Calculated properties

| formula | symmetry | method | result |
|---|---|---|---|
| Ba2Ge3Si | P-6m2 | DFT (PBEsol) | second-order elastic constant C33 73.51 GPa; second-order elastic constant C44 37.22 GPa; direction-averaged ωp 4.042 eV; ab-plane unscreened plasma frequency 4.503 eV; Drude plasma frequency for light polarized along c 2.911 eV; directionally averaged resistivity–mean free path product 20.18 10⁻¹⁶ Ω m² |
| TiMoN | #129 | HISS | second-order elastic constant C33 557.2 GPa; second-order elastic constant C44 139.6 GPa; νH 0.261; polycrystalline longitudinal sound velocity 8.255 km s⁻¹; vt (polycrystal) 4.692 km s⁻¹; Debye characteristic temperature from elastic data 688.4 K |